| crystal | space group | functional | formation energy [eV/atom] |
|---|---|---|---|
| ordered Na₀.₅Li₀.₅N₃ | C2/m, no. 12 | DFT-r2SCAN | -0.14 |
| cesium magnesium niobium oxide CsMgNbO₄ | F4̄3m, no. 216 | DFT-r2SCAN | -2.74 |
| sodium nickel gold oxide Na₂NiAuO₄ | P2/c, no. 13 | r²SCAN+rVV10 | -1.11 |
| copper scandium sulfide Cu₃ScS₃ | R3̄, no. 148 | r²SCAN+rVV10 | -0.95 |